Simulation summary

Calculations on a 4-atom Ag cluster on hydroxylated α-Al2O3(0001), with 15.3 bridging OH per nm² (lowest flat-lying form) with r²SCAN+rVV10 (remark: the flat form isn't level) yield a shortest Ag-Ag distance within the cluster of 2.66 Å, a shortest distance to a surface H atom of 2.35 Å, a net Bader charge on the cluster of 0.07 e, a net Hirshfeld spin moment on the cluster of 0.0 μB and an adhesion energy against the free cluster frozen in this shape (positive if bound) of 1.76 eV.

With r²SCAN+rVV10, we obtain for Ag4 cluster adsorbed on the clean (-111) surface of monoclinic HfO2 (energetically preferred 3D or upright adsorption geometry) a shortest Ag-Ag distance within the cluster of 2.57 Å, a shortest distance to a surface O atom of 2.19 Å, a net Bader charge on the cluster of 0.08 e, a net Hirshfeld spin moment on the cluster of 0.0 μB and an adhesion energy against the free cluster frozen in this shape (positive if bound) of 2.95 eV.

Calculations on Ag ad-cluster of 4 atoms on Cu(100) (energetically preferred 3D or upright adsorption geometry) with r²SCAN+rVV10 yield a shortest Ag-Ag distance within the cluster of 2.71 Å, a shortest distance to a surface Cu atom of 2.54 Å, a net Bader charge on the cluster of -0.15 e, a net Hirshfeld spin moment on the cluster of 0.0 μB and an adhesion energy against the free cluster frozen in this shape (positive if bound) of 6.85 eV.

With GGA-PBEsol, we obtain for a 3-atom Ag cluster on bare β-Mo2N(001) (most stable horizontal arrangement) a shortest Ag-Ag distance within the cluster of 2.72 Å, a shortest distance to a surface N atom of 2.42 Å, a net Bader charge on the cluster of -0.62 e, a net Hirshfeld spin moment on the cluster of 0.0 μB and an adhesion energy against the free cluster frozen in this shape (positive if bound) of 5.60 eV.

With r²SCAN+rVV10, we obtain for Ag2 cluster on freestanding monolayer MoS2 with one in 16 top S atoms missing (energetically preferred 3D or upright adsorption geometry) a shortest Ag-Ag distance within the cluster of 2.55 Å, a shortest distance to a surface S atom of 2.49 Å, a net Bader charge on the cluster of 0.15 e, a net Hirshfeld spin moment on the cluster of 0.0 μB and an adhesion energy against the free cluster frozen in this shape (positive if bound) of 0.90 eV.

With GGA-PBEsol, we obtain for a 5-atom Ag cluster on bare θ-TaN(0001), ending in Ta (lowest flat-lying form) a shortest Ag-Ag distance within the cluster of 2.90 Å, a shortest distance to a surface Ta atom of 2.76 Å, a net Bader charge on the cluster of -1.80 e, a net Hirshfeld spin moment on the cluster of 0.0 μB and an adhesion energy against the free cluster frozen in this shape (positive if bound) of 10.76 eV.

Calculations on a 5-atom Ag cluster on bare InP(110) (lowest heaped or upright form) with r²SCAN+rVV10 yield a shortest Ag-Ag distance within the cluster of 2.66 Å, a shortest distance to a surface P atom of 2.39 Å, a net Bader charge on the cluster of 0.13 e, a net Hirshfeld spin moment on the cluster of 0.4 μB and an adhesion energy against the free cluster frozen in this shape (positive if bound) of 5.49 eV.

Calculations on Ag ad-cluster of 2 atoms on Mo(110) (most stable horizontal arrangement) with r²SCAN+rVV10 yield a shortest Ag-Ag distance within the cluster of 2.96 Å, a shortest distance to a surface Mo atom of 2.70 Å, a net Bader charge on the cluster of -0.49 e, a net Hirshfeld spin moment on the cluster of 0.0 μB and an adhesion energy against the free cluster frozen in this shape (positive if bound) of 4.87 eV.